Simulation summary

MoW3Rh8 in P-1 | r2SCAN | ρ_calc 14.29 g/cm³ | mean nearest-neighbour distance 2.692 Å | a-axis lattice constant 5.505 Å | cell length b 8.450 Å | c-axis lattice parameter 8.450 Å
FeNi9Pd2 in No. 123 | r2SCAN | ρ_calc 9.617 g/cm³ | mean nearest-neighbour distance 2.499 Å | a-axis lattice constant 3.580 Å | c-axis lattice parameter 10.74 Å | mean distance d_avg of the 12 nearest atoms from the Pd site 2.554 Å
Fe4Cu3Pt2 in No. 44 | r2SCAN | ρ_calc 11.62 g/cm³ | mean nearest-neighbour distance 2.543 Å | a-axis lattice constant 3.492 Å | cell length b 8.194 Å | c-axis lattice parameter 8.033 Å | mean distance d_avg of the 12 nearest atoms from the Cu site 2.629 Å
Hf2Rh in No. 139 | r2SCAN | ρ_calc 13.79 g/cm³ | mean nearest-neighbour distance 2.819 Å | a-axis lattice constant 3.238 Å | c-axis lattice parameter 10.57 Å | mean distance d_avg of the 14 nearest atoms from the Hf site 3.093 Å
SnPtS4 in No. 109 | r2SCAN | ρ_calc 5.873 g/cm³ | mean nearest-neighbour distance 2.393 Å | a-axis lattice constant 8.141 Å | c-axis lattice parameter 7.542 Å | mean distance d_avg of the 6 nearest atoms from the Sn site 2.520 Å
CClN in No. 160 | HSE06+D3 | ρ_calc 1.595 g/cm³ | mean nearest-neighbour distance 1.306 Å | a-axis lattice constant 6.266 Å | c-axis lattice parameter 5.644 Å | mean radius of the first coordination shell around the chlorine site 1.605 Å
Pb3Zn2Se2Te3 in No. 44 | r2SCAN | ρ_calc 6.071 g/cm³ | mean nearest-neighbour distance 2.810 Å | a-axis lattice constant 4.362 Å | cell length b 4.501 Å | c-axis lattice parameter 36.03 Å | mean distance d_avg of the 4 nearest atoms from the Pb site 3.084 Å
MnRhNiIn in No. 47 | PBEsol | ρ_calc 9.670 g/cm³ | mean nearest-neighbour distance 2.655 Å | a-axis lattice constant 3.444 Å | cell length b 4.042 Å | c-axis lattice parameter 4.088 Å | mean distance d_avg of the 12 nearest atoms from the In site 2.734 Å
HfSi5CGe5 in No. 156 | r2SCAN | ρ_calc 4.709 g/cm³ | mean nearest-neighbour distance 2.295 Å | a-axis lattice constant 3.811 Å | c-axis lattice parameter 19.46 Å | mean distance d_avg of the 4 nearest atoms from the Hf site 2.599 Å
LiTbNiSn in No. 216 | PBEsol | ρ_calc 8.401 g/cm³ | mean nearest-neighbour distance 2.804 Å | a-axis lattice constant 6.474 Å | mean distance d_avg of the 8 nearest atoms from the Tb site 2.804 Å
Ti3Ru2Cu in No. 139, I4/mmm order with 56% unlike pairs | r2SCAN | ρ_calc 7.848 g/cm³ | mean nearest-neighbour distance 2.647 Å | a-axis lattice constant 4.336 Å | c-axis lattice parameter 18.42 Å
TaNbO5 in No. 6, at 10 GPa | r2SCAN | ρ_calc 6.810 g/cm³ | mean nearest-neighbour distance 1.900 Å | distance from niobium to the closest atom in its first coordination shell 1.892 Å | longest Nb bond length in the first coordination shell 2.138 Å | (V − V0)/V0 -10.92 %
Hf2Mn4Al3 in No. 164 | PBEsol | ρ_calc 8.771 g/cm³ | mean nearest-neighbour distance 2.473 Å | a-axis lattice constant 4.269 Å | c-axis lattice parameter 7.890 Å | mean distance d_avg of the 14 nearest atoms from the Hf site 2.802 Å
AuSb in No. 11 | PBEsol | ρ_calc 12.08 g/cm³ | mean nearest-neighbour distance 2.813 Å | a-axis lattice constant 4.200 Å | cell length b 3.870 Å | c-axis lattice parameter 5.616 Å | conventional-cell β 106.2 degrees
WSiSe in P4/nmm | r2SCAN+rVV10 | ρ_calc 9.212 g/cm³ | mean nearest-neighbour distance 2.528 Å | a-axis lattice constant 3.337 Å | c-axis lattice parameter 9.419 Å | mean distance d_avg of the 8 nearest atoms from the W site 2.612 Å
Na4AuH3 in No. 69 | PBEsol | ρ_calc 3.452 g/cm³ | mean nearest-neighbour distance 2.472 Å | a-axis lattice constant 7.635 Å | cell length b 10.26 Å | c-axis lattice parameter 14.35 Å | mean distance d_avg of the 6 nearest atoms from the Na site 2.618 Å
BaAu2Al2 in C2/m, at 0.5 GPa | r2SCAN | ρ_calc 8.382 g/cm³ | mean nearest-neighbour distance 2.803 Å | minimum pair distance r_min around Au sites 2.619 Å
Nb3PdO8 in No. 8 | r2SCAN | ρ_calc 4.666 g/cm³ | mean nearest-neighbour distance 1.877 Å | a-axis lattice constant 12.74 Å | cell length b 3.808 Å | c-axis lattice parameter 7.579 Å | conventional-cell β 96.89 degrees
PbHgSeTe in Pmm2 | PBEsol | ρ_calc 6.934 g/cm³ | mean nearest-neighbour distance 2.787 Å | a-axis lattice constant 4.509 Å | cell length b 4.824 Å | c-axis lattice parameter 6.765 Å | mean distance d_avg of the 4 nearest atoms from the Pb site 3.019 Å
Ru2Ge in No. 194 | PBEsol | ρ_calc 11.10 g/cm³ | mean nearest-neighbour distance 2.511 Å | a-axis lattice constant 4.267 Å | c-axis lattice parameter 5.215 Å | mean radius of the first coordination shell around the ruthenium site 2.720 Å
CdAl4Sb4Se in No. 160 | HSE06 | ρ_calc 4.460 g/cm³ | mean nearest-neighbour distance 2.622 Å | a-axis lattice constant 4.360 Å | c-axis lattice parameter 53.35 Å | mean radius of the first coordination shell around the selenium site 2.412 Å
Sn2Zn3Se2Te3 in Imm2 | PBEsol | ρ_calc 6.725 g/cm³ | mean nearest-neighbour distance 2.795 Å | a-axis lattice constant 4.049 Å | cell length b 5.841 Å | c-axis lattice parameter 20.35 Å | mean distance d_avg of the 6 nearest atoms from the Zn site 2.850 Å
TiMo2Ge2 in P4/mbm | r2SCAN | ρ_calc 8.264 g/cm³ | mean nearest-neighbour distance 2.583 Å | a-axis lattice constant 6.827 Å | c-axis lattice parameter 3.319 Å | mean distance d_avg of the 6 nearest atoms from the Mo site 2.604 Å
GaPd6Te in No. 123 | r2SCAN | ρ_calc 11.08 g/cm³ | mean nearest-neighbour distance 2.756 Å | a-axis lattice constant 3.985 Å | c-axis lattice parameter 7.891 Å | mean distance d_avg of the 12 nearest atoms from the Ga site 2.762 Å
Ta7Fe in No. 229 | r2SCAN | ρ_calc 16.11 g/cm³ | mean nearest-neighbour distance 2.808 Å | a-axis lattice constant 6.484 Å | mean distance d_avg of the 8 nearest atoms from the Fe site 2.808 Å
CaGa2SSe3 in No. 1 | HSE06 | ρ_calc 4.027 g/cm³ | mean nearest-neighbour distance 2.403 Å | a-axis lattice constant 6.318 Å | cell length b 6.296 Å | c-axis lattice parameter 6.373 Å | mean distance d_avg of the 4 nearest atoms from the Ca site 2.921 Å
aluminum antimonide in No. 194 | PBEsol | ρ_calc 5.337 g/cm³ | mean nearest-neighbour distance 2.851 Å | a-axis lattice constant 4.094 Å | c-axis lattice parameter 6.378 Å | minimum pair distance r_min around Al sites 2.851 Å [experimental value: AlSb (F-43m): density 4218 kg/m³ (298 K)]
VPt2S3Se3 in No. 8 | rev-vdW-DF2 | ρ_calc 7.351 g/cm³ | mean nearest-neighbour distance 2.416 Å | a-axis lattice constant 12.21 Å | cell length b 3.573 Å | c-axis lattice parameter 8.253 Å | conventional-cell β 103.9 degrees
C6H8P2O4S in No. 11 | HSE06+D3 | ρ_calc 1.438 g/cm³ | mean nearest-neighbour distance 1.226 Å | c-axis lattice parameter 11.97 Å | conventional-cell β 98.19 degrees | mean radius of the first coordination shell around the phosphorus site 1.493 Å
Sn4Cd2S3Te3 in No. 10 | r2SCAN | ρ_calc 5.875 g/cm³ | mean nearest-neighbour distance 2.811 Å | a-axis lattice constant 7.403 Å | cell length b 4.273 Å | c-axis lattice parameter 10.53 Å | conventional-cell β 90.29 degrees
CdSn3Te4 in No. 166 | r2SCAN | ρ_calc 6.507 g/cm³ | mean nearest-neighbour distance 3.132 Å | a-axis lattice constant 4.467 Å | c-axis lattice parameter 86.74 Å | mean distance d_avg of the 6 nearest atoms from the Te site 3.150 Å
Cr2ZrS4 in No. 12, spins alternating (010) planes | r2SCAN | ρ_calc 4.167 g/cm³ | mean nearest-neighbour distance 2.439 Å